N12 predicts that ScInSi2 (P-3m1) has a density of electronic states g(E) within roughly 0.2 eV on either side of the Fermi level of 0.385 states/eV per atom.

r2SCAN gives A15 Nb3Ir (uniaxial strain ∥ [111]: -1%) a density of electronic states g(E) within roughly 0.2 eV on either side of the Fermi level of 0.602 states/eV per atom, an elastic strain energy of 1.326 meV atom⁻¹ and a stress along the uniaxial loading direction (positive for tension) of -2.320 GPa.

rev-vdW-DF2 predicts that SrYMg4Pt2 (Amm2) (uniaxial strain ∥ [100]: -1%) has a density of electronic states g(E) within roughly 0.2 eV on either side of the Fermi level of 0.595 states/eV per atom.

rSCAN gives Ti3Mo2C2N3 (R3m) a density of electronic states g(E) within roughly 0.2 eV on either side of the Fermi level of 0.429 states/eV per atom.